1. D019 MoCo3 (P63/mmc), Mn substituting for Mo (MnMo), 1 in 6: SevenNet-0 (machine-learned potential) substitution energy 0.31 eV
2. Sc2AsTe (R-3m), Cl substituting for Te (ClTe), 1 in 7: DFT (r2SCAN) substitution energy -0.20 eV
3. Y4ZnGa3 (Pmm2), Li substituting for Ga (LiGa) (site 3 of 3), 1 in 12: DFT (r2SCAN) substitution energy 2.04 eV
4. chalcopyrite CuGaSe2, Nb substituting for Ga (NbGa), 1 in 10: AM05 (remark: doubtful: it includes the strain energy of another functional's geometry) substitution energy 1.55 eV